Relaxed structures from a DFT study of BAs (F-43m); under a constant hydrostatic pressure of 8 GPa, in tension along [100]

They can include metastable forms, forms that only their symmetry keeps from distorting, and reference structures, such as a clean host or a free molecule. Many lattices were held, and may come from another functional.

The crystal (BAs), relaxed in r2SCAN with its tensile strain held at 1% and its other strains free, under a hydrostatic pressure of 8 GPa:
{"group": "I-4m2", "cell": {"a": 3.319, "c": 4.751}, "sites": [["As", "2d", 0, 0.5, 0.75], ["B", "2a", 0, 0, 0]]}

The crystal (BAs), relaxed in r2SCAN with its tensile strain held at 2.5% and its other strains free, under a hydrostatic pressure of 8 GPa:
{"group": "I-4m2", "cell": {"a": 3.309, "c": 4.822}, "sites": [["As", "2d", 0, 0.5, 0.75], ["B", "2a", 0, 0, 0]]}

The crystal (BAs), relaxed in r2SCAN with its tensile strain held at 5% and its other strains free, under a hydrostatic pressure of 8 GPa:
{"group": "I-4m2", "cell": {"a": 3.295, "c": 4.94}, "sites": [["As", "2d", 0, 0.5, 0.75], ["B", "2a", 0, 0, 0]]}

The crystal (BAs), relaxed in r2SCAN with its tensile strain held at 7.5% and its other strains free, under a hydrostatic pressure of 8 GPa:
{"group": "I-4m2", "cell": {"a": 3.283, "c": 5.057}, "sites": [["As", "2d", 0, 0.5, 0.75], ["B", "2a", 0, 0, 0]]}

The crystal (BAs), relaxed in r2SCAN with its tensile strain held at 10% and its other strains free, under a hydrostatic pressure of 8 GPa:
{"group": "I-4m2", "cell": {"a": 3.273, "c": 5.175}, "sites": [["As", "2d", 0, 0.5, 0.75], ["B", "2a", 0, 0, 0]]}

The crystal (BAs), relaxed in r2SCAN with its tensile strain held at 12.5% and its other strains free, under a hydrostatic pressure of 8 GPa:
{"group": "I-4m2", "cell": {"a": 3.265, "c": 5.292}, "sites": [["As", "2d", 0, 0.5, 0.75], ["B", "2a", 0, 0, 0]]}

The crystal (BAs), relaxed in r2SCAN with its tensile strain held at 15% and its other strains free, under a hydrostatic pressure of 8 GPa:
{"group": "I-4m2", "cell": {"a": 3.26, "c": 5.41}, "sites": [["As", "2d", 0, 0.5, 0.75], ["B", "2a", 0, 0, 0]]}

The crystal (BAs), relaxed in r2SCAN with its tensile strain held at 17.5% and its other strains free, under a hydrostatic pressure of 8 GPa:
{"group": "I-4m2", "cell": {"a": 3.256, "c": 5.528}, "sites": [["As", "2d", 0, 0.5, 0.75], ["B", "2a", 0, 0, 0]]}

The crystal (BAs), relaxed in r2SCAN with its tensile strain held at 20% and its other strains free, under a hydrostatic pressure of 8 GPa:
{"group": "I-4m2", "cell": {"a": 3.254, "c": 5.645}, "sites": [["As", "2d", 0, 0.5, 0.75], ["B", "2a", 0, 0, 0]]}

The crystal (BAs), relaxed in r2SCAN with its tensile strain held at 22.5% and its other strains free, under a hydrostatic pressure of 8 GPa:
{"group": "I-4m2", "cell": {"a": 3.251, "c": 5.763}, "sites": [["As", "2d", 0, 0.5, 0.75], ["B", "2a", 0, 0, 0]]}

The crystal (BAs), relaxed in r2SCAN with its tensile strain held at 25% and its other strains free, under a hydrostatic pressure of 8 GPa:
{"group": "I-4m2", "cell": {"a": 3.251, "c": 5.881}, "sites": [["As", "2d", 0, 0.5, 0.75], ["B", "2a", 0, 0, 0]]}

The crystal (BAs), relaxed in r2SCAN with its tensile strain held at 27.5% and its other strains free, under a hydrostatic pressure of 8 GPa:
{"group": "I-4m2", "cell": {"a": 3.248, "c": 5.998}, "sites": [["As", "2d", 0, 0.5, 0.75], ["B", "2a", 0, 0, 0]]}

The crystal (BAs), relaxed in r2SCAN with its tensile strain held at 30% and its other strains free, under a hydrostatic pressure of 8 GPa:
{"group": "I-4m2", "cell": {"a": 3.241, "c": 6.116}, "sites": [["As", "2d", 0, 0.5, 0.75], ["B", "2a", 0, 0, 0]]}

The crystal (BAs), relaxed in r2SCAN with its tensile strain held at 35% and its other strains free, under a hydrostatic pressure of 8 GPa:
{"group": "I-4m2", "cell": {"a": 3.21, "c": 6.351}, "sites": [["As", "2d", 0, 0.5, 0.75], ["B", "2a", 0, 0, 0]]}

The crystal (BAs), relaxed in r2SCAN with its tensile strain held at 37.5% and its other strains free, under a hydrostatic pressure of 8 GPa:
{"group": "I-4m2", "cell": {"a": 3.179, "c": 6.469}, "sites": [["As", "2d", 0, 0.5, 0.75], ["B", "2a", 0, 0, 0]]}

The crystal (BAs), relaxed in r2SCAN with its tensile strain held at 32.5% and its other strains free, under a hydrostatic pressure of 8 GPa:
{"group": "I-4m2", "cell": {"a": 3.225, "c": 6.233}, "sites": [["As", "2d", 0, 0.5, 0.75], ["B", "2a", 0, 0, 0]]}

The crystal (BAs), relaxed in PBEsol with its tensile strain held at 1% and its other strains free, under a hydrostatic pressure of 8 GPa:
{"group": "I-4m2", "cell": {"a": 3.306, "c": 4.733}, "sites": [["As", "2d", 0, 0.5, 0.75], ["B", "2a", 0, 0, 0]]}

The crystal (BAs), relaxed in PBEsol with its tensile strain held at 2.5% and its other strains free, under a hydrostatic pressure of 8 GPa:
{"group": "I-4m2", "cell": {"a": 3.295, "c": 4.803}, "sites": [["As", "2d", 0, 0.5, 0.75], ["B", "2a", 0, 0, 0]]}

The crystal (BAs), relaxed in PBEsol with its tensile strain held at 5% and its other strains free, under a hydrostatic pressure of 8 GPa:
{"group": "I-4m2", "cell": {"a": 3.279, "c": 4.92}, "sites": [["As", "2d", 0, 0.5, 0.75], ["B", "2a", 0, 0, 0]]}

The crystal (BAs), relaxed in PBEsol with its tensile strain held at 7.5% and its other strains free, under a hydrostatic pressure of 8 GPa:
{"group": "I-4m2", "cell": {"a": 3.265, "c": 5.037}, "sites": [["As", "2d", 0, 0.5, 0.75], ["B", "2a", 0, 0, 0]]}

The crystal (BAs), relaxed in PBEsol with its tensile strain held at 10% and its other strains free, under a hydrostatic pressure of 8 GPa:
{"group": "I-4m2", "cell": {"a": 3.255, "c": 5.154}, "sites": [["As", "2d", 0, 0.5, 0.75], ["B", "2a", 0, 0, 0]]}

The crystal (BAs), relaxed in PBEsol with its tensile strain held at 12.5% and its other strains free, under a hydrostatic pressure of 8 GPa:
{"group": "I-4m2", "cell": {"a": 3.243, "c": 5.272}, "sites": [["As", "2d", 0, 0.5, 0.75], ["B", "2a", 0, 0, 0]]}

The crystal (BAs), relaxed in PBEsol with its tensile strain held at 15% and its other strains free, under a hydrostatic pressure of 8 GPa:
{"group": "I-4m2", "cell": {"a": 3.239, "c": 5.389}, "sites": [["As", "2d", 0, 0.5, 0.75], ["B", "2a", 0, 0, 0]]}

The crystal (BAs), relaxed in PBEsol with its tensile strain held at 17.5% and its other strains free, under a hydrostatic pressure of 8 GPa:
{"group": "I-4m2", "cell": {"a": 3.232, "c": 5.506}, "sites": [["As", "2d", 0, 0.5, 0.75], ["B", "2a", 0, 0, 0]]}

The crystal (BAs), relaxed in PBEsol with its tensile strain held at 20% and its other strains free, under a hydrostatic pressure of 8 GPa:
{"group": "I-4m2", "cell": {"a": 3.225, "c": 5.623}, "sites": [["As", "2d", 0, 0.5, 0.75], ["B", "2a", 0, 0, 0]]}

The crystal (BAs), relaxed in PBEsol with its tensile strain held at 22.5% and its other strains free, under a hydrostatic pressure of 8 GPa:
{"group": "I-4m2", "cell": {"a": 3.222, "c": 5.74}, "sites": [["As", "2d", 0, 0.5, 0.75], ["B", "2a", 0, 0, 0]]}

The crystal (BAs), relaxed in PBEsol with its tensile strain held at 25% and its other strains free, under a hydrostatic pressure of 8 GPa:
{"group": "I-4m2", "cell": {"a": 3.219, "c": 5.857}, "sites": [["As", "2d", 0, 0.5, 0.75], ["B", "2a", 0, 0, 0]]}

The crystal (BAs), relaxed in PBEsol with its tensile strain held at 27.5% and its other strains free, under a hydrostatic pressure of 8 GPa:
{"group": "I-4m2", "cell": {"a": 3.207, "c": 5.974}, "sites": [["As", "2d", 0, 0.5, 0.75], ["B", "2a", 0, 0, 0]]}

The crystal (BAs), relaxed in PBEsol with its tensile strain held at 32.5% and its other strains free, under a hydrostatic pressure of 8 GPa:
{"group": "I-4m2", "cell": {"a": 3.17, "c": 6.209}, "sites": [["As", "2d", 0, 0.5, 0.75], ["B", "2a", 0, 0, 0]]}

The crystal (BAs), relaxed in PBEsol with its tensile strain held at 35% and its other strains free, under a hydrostatic pressure of 8 GPa:
{"group": "I-4m2", "cell": {"a": 3.138, "c": 6.326}, "sites": [["As", "2d", 0, 0.5, 0.75], ["B", "2a", 0, 0, 0]]}

The crystal (BAs), relaxed in PBEsol with its tensile strain held at 30% and its other strains free, under a hydrostatic pressure of 8 GPa:
{"group": "I-4m2", "cell": {"a": 3.191, "c": 6.092}, "sites": [["As", "2d", 0, 0.5, 0.75], ["B", "2a", 0, 0, 0]]}

The crystal (BAs), relaxed in RPBE with its tensile strain held at 1% and its other strains free, under a hydrostatic pressure of 8 GPa:
{"group": "I-4m2", "cell": {"a": 3.35, "c": 4.796}, "sites": [["As", "2d", 0, 0.5, 0.75], ["B", "2a", 0, 0, 0]]}

The crystal (BAs), relaxed in RPBE with its tensile strain held at 2.5% and its other strains free, under a hydrostatic pressure of 8 GPa:
{"group": "I-4m2", "cell": {"a": 3.34, "c": 4.867}, "sites": [["As", "2d", 0, 0.5, 0.75], ["B", "2a", 0, 0, 0]]}

The crystal (BAs), relaxed in RPBE with its tensile strain held at 5% and its other strains free, under a hydrostatic pressure of 8 GPa:
{"group": "I-4m2", "cell": {"a": 3.325, "c": 4.986}, "sites": [["As", "2d", 0, 0.5, 0.75], ["B", "2a", 0, 0, 0]]}

The crystal (BAs), relaxed in RPBE with its tensile strain held at 7.5% and its other strains free, under a hydrostatic pressure of 8 GPa:
{"group": "I-4m2", "cell": {"a": 3.313, "c": 5.104}, "sites": [["As", "2d", 0, 0.5, 0.75], ["B", "2a", 0, 0, 0]]}

The crystal (BAs), relaxed in RPBE with its tensile strain held at 10% and its other strains free, under a hydrostatic pressure of 8 GPa:
{"group": "I-4m2", "cell": {"a": 3.303, "c": 5.223}, "sites": [["As", "2d", 0, 0.5, 0.75], ["B", "2a", 0, 0, 0]]}

The crystal (BAs), relaxed in RPBE with its tensile strain held at 12.5% and its other strains free, under a hydrostatic pressure of 8 GPa:
{"group": "I-4m2", "cell": {"a": 3.295, "c": 5.342}, "sites": [["As", "2d", 0, 0.5, 0.75], ["B", "2a", 0, 0, 0]]}

The crystal (BAs), relaxed in RPBE with its tensile strain held at 15% and its other strains free, under a hydrostatic pressure of 8 GPa:
{"group": "I-4m2", "cell": {"a": 3.289, "c": 5.46}, "sites": [["As", "2d", 0, 0.5, 0.75], ["B", "2a", 0, 0, 0]]}

The crystal (BAs), relaxed in RPBE with its tensile strain held at 17.5% and its other strains free, under a hydrostatic pressure of 8 GPa:
{"group": "I-4m2", "cell": {"a": 3.285, "c": 5.579}, "sites": [["As", "2d", 0, 0.5, 0.75], ["B", "2a", 0, 0, 0]]}

The crystal (BAs), relaxed in RPBE with its tensile strain held at 20% and its other strains free, under a hydrostatic pressure of 8 GPa:
{"group": "I-4m2", "cell": {"a": 3.282, "c": 5.698}, "sites": [["As", "2d", 0, 0.5, 0.75], ["B", "2a", 0, 0, 0]]}

The crystal (BAs), relaxed in RPBE with its tensile strain held at 22.5% and its other strains free, under a hydrostatic pressure of 8 GPa:
{"group": "I-4m2", "cell": {"a": 3.28, "c": 5.816}, "sites": [["As", "2d", 0, 0.5, 0.75], ["B", "2a", 0, 0, 0]]}

The crystal (BAs), relaxed in RPBE with its tensile strain held at 25% and its other strains free, under a hydrostatic pressure of 8 GPa:
{"group": "I-4m2", "cell": {"a": 3.278, "c": 5.935}, "sites": [["As", "2d", 0, 0.5, 0.75], ["B", "2a", 0, 0, 0]]}

The crystal (BAs), relaxed in RPBE with its tensile strain held at 27.5% and its other strains free, under a hydrostatic pressure of 8 GPa:
{"group": "I-4m2", "cell": {"a": 3.272, "c": 6.054}, "sites": [["As", "2d", 0, 0.5, 0.75], ["B", "2a", 0, 0, 0]]}

The crystal (BAs), relaxed in RPBE with its tensile strain held at 32.5% and its other strains free, under a hydrostatic pressure of 8 GPa:
{"group": "I-4m2", "cell": {"a": 3.247, "c": 6.291}, "sites": [["As", "2d", 0, 0.5, 0.75], ["B", "2a", 0, 0, 0]]}

The crystal (BAs), relaxed in RPBE with its tensile strain held at 35% and its other strains free, under a hydrostatic pressure of 8 GPa:
{"group": "I-4m2", "cell": {"a": 3.221, "c": 6.41}, "sites": [["As", "2d", 0, 0.5, 0.75], ["B", "2a", 0, 0, 0]]}

The crystal (BAs), relaxed in RPBE with its tensile strain held at 30% and its other strains free, under a hydrostatic pressure of 8 GPa:
{"group": "I-4m2", "cell": {"a": 3.261, "c": 6.173}, "sites": [["As", "2d", 0, 0.5, 0.75], ["B", "2a", 0, 0, 0]]}
